DFT results

## Tm2Ni2Al (space group Immm)
DFT-PBEsol results
magnetic moment per atom: 0.52 μB/atom

## Cs2Rh2NiS4 (space group No. 69), (110)-oriented surface, slab thickness = 7.6 Å
HSE03 results
magnetic moment per atom: 0.07 μB/atom

## Co2Ag3Al3 (space group No. 8), (010)-oriented surface, slab thickness = 4.3 Å
HSE03 results
magnetic moment per atom: 0.47 μB/atom

## MnFe2Ni3 (space group No. 129)
DFT-r2SCAN results
remark: doubtful: it relaxed to a cell whose proportions differ from the given one's by over 8%
magnetic moment per atom: 1.99 μB/atom